First-principles data

Br replacing F in alpha-AlF3 was studied in HSE06 (remark: a charge may not be stable; the carriers may be the host's own), where its highest stable charge q equals 3 e.

Within DD-RSH-CAM, S replacing P in Al1 In1 P2 (space group P-4m2) (remark: a further charge may be stable; this method missed its lab check) is found to have a highest stable charge q of 1 e and a lowest value of q among the stable charge states of -1 e.

Rh on Al's site in In3AlAs4 (space group P-43m) (an ordered alloy) was studied in HSE06 (remark: a charge may not be stable), where its highest stable charge q equals 2 e.

Nb replacing Pb in rock-salt PbSe (space group Fm-3m) was studied in r2SCAN+rVV10 with HSE06 band edges (remark: a further charge may be stable; this method missed its lab check), where its highest stable charge q equals 3 e and its lowest value of q among the stable charge states equals 1 e.

Within DD-RSH-CAM, Ba on Ga's site in Ga7AlAs8 (space group F-43m) (an ordered alloy, on the 24g site with 4 As neighbours at a mean 2.46 Å) (remark: this method missed its lab check) is found to have a highest stable charge q of 1 e and a lowest value of q among the stable charge states of -1 e.

Within r2SCAN with HSE06 band edges, Ag replacing Zr in Hf1 O4 Zr1 (space group Cmmm) is found to have a highest stable charge q of 1 e and a lowest value of q among the stable charge states of -3 e.

Within r2SCAN with HSE06 band edges, Se replacing O in trigonal YOF (remark: a further charge may be stable) is found to have a highest stable charge q of 6 e.

Within HSE06, interstitial As in GaAlSb2 (space group P-4m2) (an ordered alloy) (remark: a lower state may be missing; a further charge may be stable; this method missed its lab check) is found to have a highest stable charge q of 1 e and a lowest value of q among the stable charge states of -1 e.